Computed values

r²SCAN+rVV10 predicts that Rb$_3$Dy$_2$HoS$_6$ (C2/m, monoclinic) has an electron mass parallel to the a-axis of 0.48 mₑ, an electron m* (∥ b) of 0.48 mₑ and an effective electron mass along c* of 0.66 mₑ.
r²SCAN+rVV10 predicts that Tb2CBrCl (P3m1) has an effective mass of conduction electrons within the a–b plane of 0.34 mₑ and an electron effective mass along the c axis of 2.1 mₑ.
r²SCAN+rVV10 predicts that RbTlCuCl$_5$ (C2/c, monoclinic) has an effective electron mass at 11° to the c direction of 1.4 mₑ and an electron effective mass perpendicular to that direction of 0.37 mₑ.
DFT-r2SCAN predicts that CuMgScSe$_3$ (Cmcm, orthorhombic) has an electron mass parallel to the a-axis of 0.42 mₑ, an electron m* (∥ b) of 2.6 mₑ and an electron effective mass along the c axis of 2.8 mₑ.
DFT-r2SCAN gives SrCuH2F8 (P-1) an electron effective mass at 5° from [10$\bar{1}$] of 11 mₑ.
DFT-r2SCAN gives LiBa$_4$Pu$_3$O$_{12}$ (C2/m, monoclinic) an electron effective mass at 8° from [10$\bar{1}$] of 7.4 mₑ, an electron effective mass at 2° from [101] of 15 mₑ and an electron m* (∥ b) of 24 mₑ.
DFT-r2SCAN predicts that SrZnGe$_2$O$_6$ (C2/c, monoclinic) has an effective electron mass at 4° to the c direction of 0.34 mₑ and an electron effective mass perpendicular to that direction of 0.42 mₑ.
r²SCAN+U gives MnMoF$_6$ (R$\bar{3}$, rhombohedral) an electron effective mass along the c axis of 15 mₑ.
DFT-r2SCAN predicts that Cs$_2$AcPu$_2$O$_7$ (P1, triclinic) has an electron mass parallel to the a-axis of 5.1 mₑ.
DFT-r2SCAN predicts that K$_2$SnP$_2$O$_7$ (P2$_1$/c, monoclinic) has an effective mass of electrons at an angle of 14° to the normal of the ab plane of 1.5 mₑ, an electron m* (∥ b) of 1.6 mₑ and an electron effective mass at 14° from the a axis of 5.0 mₑ.
r²SCAN+rVV10 predicts that C$_{23}$H$_{15}$NO (P$\bar{1}$, triclinic) has an electron effective mass at 14° from [110] of 1.4 mₑ, an electron effective mass at 24° from [1$\bar{1}$$\bar{1}$] of 4.7 mₑ and an effective electron mass at 21° to the c direction of 16 mₑ.
r²SCAN+U gives NaCuCoF5 (P-1) an electron effective mass at 15° from [101] of 7.3 mₑ, a m$_e$* at 9° from the (010) plane normal of 22 mₑ and an electron effective mass at 10° from [10$\bar{1}$] of 32 mₑ.